DFT results

Sr2IrZn [R3m]; r2SCAN+rVV10; elastic modulus c11: 78.8 GPa; elastic modulus c12: 39.6 GPa; elastic modulus c13: 10.1 GPa; elastic modulus c33: 27.7 GPa; elastic modulus c44: 4.7 GPa; elastic modulus c14: 1.7 GPa